With r²SCAN+D3(BJ)-ATM, we obtain for neutral interstitial fluorine (F_{i}) in ordered Sn0.5Ge0.125Si0.375 (space group Amm2) (32-atom simulation cell) a calculated gap between the highest occupied and lowest unoccupied levels of 0.000 eV.
With rMS-RPBEl, we obtain for a neutral Nb vacancy (site 2 of 5) in Ta3Nb5P8 (space group Cm) (32-atom cell) a N(E) within ~0.4 eV of EF of 0.380 states/eV per atom.
Calculations on a sulfur-for-chlorine substitution (S_{Cl}) (site 3 of 3) in rhenium chloride (ReCl3) (space group R-3m) (1 out of 18) with LDA yield a net μ_spin per cell of 1 Bohr magnetons and a maximum site-projected spin moment of 0.240 Bohr magnetons.
With PBEsol, we obtain for the (110) surface of La3Pt3P2 (space group Cmcm) (7.8 Å film) a work function Φ of 3.82 eV.
With PBEsol, we obtain for Zr substituting for Hf in HfMn (space group Fd-3m) (1 in 12) (remark: doubtful) a N(E) within ~0.4 eV of EF of 1.218 states/eV per atom, a net μ_spin per cell of 0.045 Bohr magnetons and a maximum site-projected spin moment of 0.542 Bohr magnetons.
Calculations on a molybdenum-for-hafnium substitution (Mo_{Hf}) (12-fold site) in hafnium telluride (Hf5Te4) (space group I4/m) (20% Mo doping) with r²SCAN+SOC yield a N(E) within ~0.4 eV of EF of 0.453 states/eV per atom.
Calculations on ordered Ga0.8Al0.2P0.2Sb0.8 (space group Imm2) with rev-vdW-DF2 yield a calculated gap between the highest occupied and lowest unoccupied levels of 0.016 eV.
Calculations on a neutral scandium-site vacancy (V_{Sc}) in scandium bismuth oxide (ScBiO3) (space group R-3) (relative to the pure elements, supercell of 30 atoms) with PET-OMat-S+D3(BJ) (machine-learned potential) yield an E_f of 10.26 eV.
With PBEsol, we obtain for Pb5S2Se3 (space group Immm) a calculated gap between the highest occupied and lowest unoccupied levels of 0.166 eV.
With MACE-MPA-0 (machine-learned potential), we obtain for the Mn-Fe-Co-Ni compound Mn2Fe10CoNi (space group Amm2) a compression modulus of 127 GPa.
With LDA, we obtain for the Ca-Zn-Ga compound Ca3Zn2Ga (space group P4/mmm) (remark: doubtful: it includes the strain energy of another functional's geometry) an E_form of -0.27 eV per atom.
With r2SCAN, we obtain for barium platinum silicide (BaPtSi3) (space group I4mm) an E_form of -0.64 eV per atom.